DFT results

Crystal & Space group & System & measured & Theory & Theoretical electronic band gap [eV] \\
\hline
NbTe₂ & #194 & +2% biaxial strain in the (0001) plane & unstrained NbTe2 (phase not stated): band gap 0 eV (metallic, no gap) & LDA (VWN) & 0.00 \\
CoPtPdSi₃ & #99 & - & - & AM05 & 0.00 \\
ThCu₂Sb₂ & #164 & +0.75% biaxial strain in the (0001) plane & - & DFT (PBEsol) & 0.00 \\
LiBi₄Sb₃O₁₄ & #15 & - & - & HSE06 hybrid DFT & 3.57 \\